Calculated properties

At the rVV10 level, C6H2B2Cl2Se4 [P-1] (under biaxial strain of -3% in the (001) plane, other dimensions fixed) shows a strain energy per atom of 2.968 meV atom⁻¹ and an average in-plane stress (tensile positive) of -0.937 GPa.
At the PET-OMat-S (machine-learned potential) level, manganese indium tin oxide (MnIn2SnO6) [R3] ((10-10)-plane biaxial strain: -1.5%) shows a strain energy per atom of 3.842 meV atom⁻¹ and an average in-plane stress (tensile positive) of -3.255 GPa.
At the SevenNet-0 (machine-learned potential) level, yttrium scandium oxide (YScO4) [Cm] ((001)-plane biaxial strain: -0.5%) shows a strain energy per atom of 0.373 meV atom⁻¹ and an average in-plane stress (tensile positive) of -1.008 GPa.
According to PET-OMat-S (machine-learned potential), alpha-strontium monoaluminate ((010)-plane biaxial strain: -0.5%) has a strain energy per atom of 0.336 meV atom⁻¹ and an average in-plane stress (tensile positive) of -0.749 GPa.
According to PET-OMAD-S (machine-learned potential), Sc4SbS2 [Cmcm] (-4.5% biaxial strain in the (001) plane) has a strain energy per atom of 35.29 meV atom⁻¹ and an average in-plane stress (tensile positive) of -6.235 GPa.
According to PET-OMat-S+D3(BJ) (machine-learned potential), TaAs2 (tantalum diarsenide) [C2/m] (under biaxial strain of +2% in the (001) plane, other dimensions fixed) has a strain energy per atom of 14.44 meV atom⁻¹ and an average in-plane stress (tensile positive) of 6.130 GPa.
At the SevenNet-l3i5 (machine-learned potential) level, Ge6TeSe3S2 [P1] ((001)-plane biaxial strain: -2%) shows a strain energy per atom of 3.485 meV atom⁻¹ and an average in-plane stress (tensile positive) of -1.156 GPa.
According to PET-OMat-S (machine-learned potential), chromium titanium tungsten nitride (Cr2TiW2N5) [P3m1] ((0001)-plane biaxial strain: +2%) has a strain energy per atom of 13.37 meV atom⁻¹ and an average in-plane stress (tensile positive) of 10.85 GPa.